{"formula": "monoclinic HfTaSi₈C₁₀", "sg": "Cm, monoclinic", "xc": "PET-OMat-S (machine-learned potential)", "lowest zone-center optical phonon frequency (negative if imaginary) [cm⁻¹]": 122.6}
{"formula": "CdGeSi2O7", "sg": "C2", "xc": "GGA-PBE", "ΔEf [eV/atom]": -2.11}
{"formula": "hexagonal SbTaBi₂Cl₂", "sg": "P-6m2, hexagonal", "xc": "PBE+D3(BJ)", "DOS within ~0.2 eV of EF [states/eV per atom]": 0.455}
{"formula": "trigonal TiSi₃C₄", "sg": "P3m1, trigonal", "case": "[11-20] axis strained uniaxially by -4.5%", "xc": "LDA", "unit cell dimension a [Å]": 3.108, "c [Å]": 10.33, "theoretical density [g cm⁻³]": 3.562, "⟨dNN⟩ [Å]": 1.869, "min. C–1NN distance [Å]": 1.855, "maximum first-shell bond length around carbon [Å]": 2.059}
{"formula": "trigonal Sn₅C", "sg": "P3m1, trigonal", "xc": "LDA", "V/N [A^3/atom]": 27.1}
{"formula": "SnZnTe2", "sg": "I4/mcm", "xc": "PET-OMAD-S (machine-learned potential)", "V/N [A^3/atom]": 25.7}
{"formula": "trigonal V₂CN", "sg": "P-3m1, trigonal", "case": "[0001] axis strained uniaxially by +2%", "xc": "GGA-PBEsol", "DOS within ~0.2 eV of EF [states/eV per atom]": 0.881, "spin polarization near the Fermi level [%]": -3.05, "maximum spin magnetic moment on a single atom [Bohr magnetons]": 0.071, "ΔE vs. the undeformed cell [meV atom⁻¹]": 6.982, "uniaxial normal stress (compression negative) [GPa]": 12.22}
{"formula": "trigonal Al₆PAs₂Sb₃", "sg": "P3m1, trigonal", "xc": "PBE0", "calculated energy gap [eV]": 1.73}